First-principles data

Task: estimate the WC result for v_W^{0} in manganese tungstate (MnWO4) [Cmcm] (periodic cell with 36 atoms) (remark: not the ground state).
Answer: computed HOMO-LUMO gap 0.310 eV

Task: estimate the EAM (force field) result for Co5 Fe1 Ni2 [I4/mmm].
Answer: arithmetic mean of the Voigt and Reuss shear moduli 61.60 GPa, Young's modulus (Voigt–Reuss–Hill average) 164.9 GPa, elastic stiffness constant C11 209.1 GPa, elastic stiffness constant C12 149.2 GPa, elastic stiffness constant C13 153.8 GPa and elastic stiffness constant C33 202.8 GPa

Task: estimate the HSE12 result for the (100) surface of H2MnOCl2 [Pnma] (4.4 Å film).
Answer: computed bandgap energy 5.0 eV

Q: What does DFT (PBEsol) give for Ir_Ti in cubic titanium disulfide (1-in-16 replacement)?
A: The substitutional energy is 3.1 eV.

Q: What does DD-RSH-CAM give for v_S^{0} (site 4 of 7) in Cd1 S7 Se1 Zn7 [P3m1] (periodic cell with 48 atoms)?
A: The computed largest energy gap near the Fermi level is 2.285 eV and the computed HOMO-LUMO gap is 2.285 eV.

Q: What does r2SCAN meta-GGA give for Bi_As (site 6 of 6) in As6 Ga8 P1 Sb1 [Pm] (1-in-12 replacement)?
A: The computed largest energy gap near the Fermi level is 0.401 eV and the computed HOMO-LUMO gap is 0.401 eV.

Q: What does DFT (PBEsol) give for a Bi3 O6 Sc1(010) slab [P21/c] (9.2 Å thick)?
A: The computed bandgap energy is 2.2 eV.

Q: What does DFT-LDA give for a Co1 Ni1 Zr2(100) slab [P21/m] (9.8 Å thick) (remark: doubtful: it includes the strain energy of another functional's geometry)?
A: The surface energy per unit area is 1.8 J m⁻².

Q: What does DFT (PBEsol) give for v_Mg^{0} in Mg1 Sc2 Zn1 [P4/mmm] (supercell size: 32 atoms, reference: pure elements)?
A: The E_f is 1.7 eV.

Task: estimate the r2SCAN meta-GGA result for a Mo8 Ta3 W1(001) slab [Immm] (9.5 Å thick).
Answer: mean nearest-neighbour distance 2.618 Å, height difference between the highest and lowest nuclei in the film 7.973 Å and min. internuclear distance 2.442 Å

Task: estimate the r2SCAN meta-GGA result for the (11-20) surface of AlB3As4 [R3m] (8.7 Å film).
Answer: EA 4.6 eV

Q: What does r2SCAN+SOC give for a Ga2 Pd6 Sc1(010) slab [C2/m] (6.7 Å thick)?
A: The work function φ is 4.5 eV.

Q: What does MS-PBEl give for Ge4 Nb2 Ta1 Zr3 [P2/m] (remark: doubtful: it includes the strain energy of another functional's geometry)?
A: The Zr5TaGe4–Nb5TaGe4 mixing energy (P4/m endmembers as reference) is -8.336 meV atom⁻¹.

Task: estimate the SevenNet-0 (machine-learned potential) result for Ba2Au [Fd-3m].
Answer: compression modulus 15 GPa

Task: estimate the r2SCAN+SOC result for a neutral Rh-on-P antisite in La3Rh9P2 [P-3m1] (28-atom cell, from the pure elements) (remark: doubtful: it includes the strain energy of another functional's geometry).
Answer: E_f 5.0 eV

Task: estimate the PET-OMat-S (machine-learned potential) result for a Pt1 Sb1 Se1(11-20) slab [P3m1] (3.9 Å thick).
Answer: surface energy per unit area 0.4 J m⁻²